DFT results

the gas-phase dissociation Ru(CO)3(PH3) → Ru(CO)2(PH3) + CO; r2SCAN-D4//ωB97X-D3(BJ) (remark: not checked against measurements); BDE at 0 K: 2.07 eV
MoCl2(CO)3 → MoCl2(CO)2 + CO (gas phase); ωB97M-V//ωB97X-D3(BJ) (remark: not checked against measurements; a ground state's spin is unsure); BDE at 0 K: 0.77 eV
the gas-phase dissociation AlMe(NHtBu) → AlMe + NHtBu; r2SCAN-D4//ωB97X-D3(BJ) (remark: not checked against measurements); BDE at 0 K: 2.85 eV
gas-phase LaS homolysis to La and S; CCSD(T)//ωB97X-D3(BJ) (remark: not checked against measurements; includes a large, rough spin-orbit shift; spin-contaminated; an atom's spin-orbit lowering may be too small); BDE at 0 K: 5.70 eV
the gas-phase dissociation BCl(OtBu) → BCl + OtBu; r2SCAN-D4//ωB97X-D3(BJ) (remark: not checked against measurements); BDE at 0 K: 4.44 eV
gas-phase dissociation BMe2(AsH3) → BMe2 + AsH3; PBE0-D3(BJ)//ωB97X-D3(BJ) (remark: not checked against measurements; the neutral has a lower form); BDE at 0 K: 0.62 eV
dissociation of CH2Br into CHBr and H in the gas phase; ωB97M-V//ωB97X-D3(BJ) (remark: not checked against measurements; a ground state's spin is unsure); BDE at 0 K: 4.34 eV
gas-phase dissociation Ta(NtBu)(NEt2)3 → Ta(NtBu)(NEt2)2 + NEt2; B2GP-PLYP-D3(BJ)//ωB97X-D3(BJ) (remark: not checked against measurements); BDE at 0 K: 4.14 eV
gas-phase dissociation GeMeF2 → GeF2 + CH3; ωB97M-V//ωB97X-D3(BJ) (remark: not checked against measurements); BDE at 0 K: 0.94 eV
gas-phase dissociation AlMe2Cl → AlMeCl + CH3; PBE0-D3(BJ)//ωB97X-D3(BJ) (remark: not checked against measurements); BDE at 0 K: 3.39 eV
gas-phase dissociation In(C5Me5) → In + C5Me5; r2SCAN-D4//ωB97X-D3(BJ) (remark: not checked against measurements); BDE at 0 K: 2.73 eV
gas-phase dissociation Pt(CO)2(NCMe) → Pt(CO)2 + MeCN, NCMe: acetonitrile; B2GP-PLYP-D3(BJ)//ωB97X-D3(BJ) (remark: not checked against measurements); BDE at 0 K: 0.46 eV
gas-phase dissociation AlHEt → AlH + C2H5; B2GP-PLYP-D3(BJ)//ωB97X-D3(BJ) (remark: not checked against measurements); BDE at 0 K: 1.72 eV
the gas-phase dissociation Si(OtBu)2 → Si(OtBu) + OtBu; ωB97M-V//ωB97X-D3(BJ) (remark: not checked against measurements); BDE at 0 K: 4.86 eV
gas-phase dissociation PH(NMe2) → P(NMe2) + H; ωB97M-V//ωB97X-D3(BJ) (remark: not checked against measurements); BDE at 0 K: 3.10 eV
gas-phase dissociation TiCpF2 → TiF2 + Cp; PBE0-D3(BJ)//ωB97X-D3(BJ) (remark: not checked against measurements); BDE at 0 K: 4.09 eV
dissociation of POI into PI and O in the gas phase; ωB97M-V//ωB97X-D3(BJ) (remark: not checked against measurements); BDE at 0 K: 6.36 eV
gas-phase dissociation Ru(EtCp)(CO) → Ru(CO) + EtCp; PBE0-D3(BJ)//ωB97X-D3(BJ) (remark: not checked against measurements); BDE at 0 K: 3.49 eV
dissociation of HO2 into OH and O in the gas phase, parent molecule: hydroperoxyl radical; PBE0-D3(BJ)//ωB97X-D3(BJ) (remark: not checked against measurements); BDE at 0 K: 2.89 eV
gas-phase dissociation ScCl2(OiPr) → ScCl2 + OiPr; r2SCAN-D4//ωB97X-D3(BJ) (remark: not checked against measurements); BDE at 0 K: 5.08 eV
dissociation of C3F6 into CF3CCF2 and F in the gas phase, parent molecule: hexafluoropropene; PBE0-D3(BJ)//ωB97X-D3(BJ) (remark: not checked against measurements); BDE at 0 K: 5.01 eV
gas-phase dissociation Si(OMe)3(OEt) → Si(OMe)3 + OEt; r2SCAN-D4//ωB97X-D3(BJ) (remark: not checked against measurements; a structure keeps a stray imaginary mode); BDE at 0 K: 4.94 eV
gas-phase dissociation ZnEt(SH) → ZnEt + SH; ωB97M-V//ωB97X-D3(BJ) (remark: not checked against measurements); BDE at 0 K: 3.67 eV
gas-phase dissociation GaHMeCl → GaHMe + Cl; r2SCAN-D4//ωB97X-D3(BJ) (remark: not checked against measurements); BDE at 0 K: 4.62 eV